Calculated properties

B1 barium oxide, at a pressure of 1.5 GPa by DFT-LDA -> Hill-averaged shear modulus GH 41.73 GPa, modulus of elasticity (Hill average) 108.9 GPa, stiffness matrix element C11 170.4 GPa, stiffness matrix element C12 54.56 GPa, stiffness matrix element C44 33.43 GPa [measured: BaO (Fm-3m) at ambient pressure: C12 = 50 GPa; BaO (rock salt, Fm-3m) at ambient pressure: shear modulus = 36.79 GPa (296 K, adiabatic, Hill average of single-crystal constants, ultrasonic pulse), C44 = 33.68 GPa (298 K); BaO (rocksalt, Fm-3m) at ambient pressure: C11 = 121 GPa]
AgInTe2 [I-42d] by GGA-PBEsol -> Hill-averaged shear modulus GH 14.42 GPa, modulus of elasticity (Hill average) 39.04 GPa, stiffness matrix element C11 56.30 GPa, stiffness matrix element C12 38.73 GPa, stiffness matrix element C13 38.85 GPa, stiffness matrix element C33 56.09 GPa